First-principles data

When FrUS2 (P63/mmc) is calculated with r2SCAN+rVV10, the nearest neighbours (U–S) is 2.83 Å and the nearest neighbours (Fr–S) is 3.54 Å.